DFT results

Calculations on Li₂CoSnO₄ (space group P2/m) with hybrid DFT (HSE06) yield a magnetic moment of 0.38 μB/atom.
Calculations on Ni₇Cu (space group Fm-3m) with r2SCAN+rVV10 yield a magnetic moment of 0.57 μB/atom.
With WC, we obtain for ScZrCoZn (space group P4mm) (+4.5% shear strain between [001] and [100]) a magnetic moment of 0.14 μB/atom.
With hybrid DFT (HSE06), we obtain for InFeB2O6 (space group R-3) (-2% uniaxial strain along [11-20]) (remark: not the ground state) a magnetic moment of 0.50 μB/atom.
With DFT (r2SCAN), we obtain for MoVTe₄ (space group P-6m2) (-1.5% axial strain in the [1-100] direction) a magnetic moment of 0.17 μB/atom.
With DFT-PBEsol, we obtain for infinite-layer LaNiO₂ ((100) biaxial strain, ε = -3%) a magnetic moment of 0.00 μB/atom.
Calculations on Ti₂CrN (space group P-3m1) with AM05 yield a magnetic moment of 0.00 μB/atom.
Calculations on CoPdAgIn (space group Pmmm) with HISS yield a magnetic moment of 0.48 μB/atom.
With PBEsol+SOC, we obtain for WMoNiAl (space group F-43m) (on the lattice of TaMoNiAl) a magnetic moment of 0.00 μB/atom.
With hybrid DFT (HSE06), we obtain for Cs2SrFeO6 (space group Fm-3m) (remark: not the ground state) a magnetic moment of 0.60 μB/atom.
With hybrid DFT (HSE06), we obtain for Sr₂MnZnO₂Se₂ (space group Cm) (with the lattice vectors of Sr₂MnZnO₂S₂) a magnetic moment of 0.00 μB/atom.
With DFT (LDA), we obtain for ZrV₂S₄Se₂ (space group P-3m1) ((0001) biaxial strain, ε = -2.25%) a magnetic moment of 0.05 μB/atom.
Calculations on CoPdNi4 (space group P2/m) with hybrid DFT (HSE06) (remark: doubtful: the cell isn't fully relaxed) yield a magnetic moment of 1.01 μB/atom.
With optPBE-vdW, we obtain for KLa₂FeO₆ (space group R-3) a magnetic moment of 0.30 μB/atom.
With hybrid DFT (HSE06), we obtain for EuCuGe₃ (space group I4mm) a magnetic moment of 1.39 μB/atom.
With DFT (r2SCAN), we obtain for Cu2CoSnSe4 (space group I-42m) a magnetic moment of 0.00 μB/atom.
Calculations on MnCu₄In (space group F-43m) (+1% axial strain in the [110] direction) with DFT (r2SCAN) yield a magnetic moment of 0.71 μB/atom.
With hybrid DFT (HSE06), we obtain for Hf₂CrN₃ (space group Immm) ((001) biaxial strain, ε = -0.75%) a magnetic moment of 0.46 μB/atom.
With DFT (r2SCAN), we obtain for Co₄Ni (space group Immm) ((100) biaxial strain, ε = +1.2%) a magnetic moment of 1.63 μB/atom.
With DFT (r2SCAN), we obtain for Fe₂Pd₃Zn (space group P4/mmm) a magnetic moment of 1.18 μB/atom.
Experiment gives CoFe (Pm-3m) a saturation moment per atom of 2.35 μB (CsCl type (B2), atomically ordered). With DFT (r2SCAN), we obtain for B2 CoFe (space group Pm-3m) a magnetic moment of 2.41 μB/atom.
Calculations on NbPd2Cu (space group P4/mmm) with DFT-PBEsol yield a magnetic moment of 0.20 μB/atom.
With DFT-PBEsol, we obtain for η-manganese(II) nitride (+3% biaxial strain parallel to (001), zero out-of-plane strain) a magnetic moment of 0.00 μB/atom.
When Fe3Pt (Pm-3m) is measured, the saturation moment per atom is 2.2 μB (Cu3Au (L1_2) type, ordered, extrapolated to 0 K, magnetization). With r2SCAN+SOC, we obtain for L12 Fe3Pt (space group Pm-3m) a magnetic moment of 2.33 μB/atom.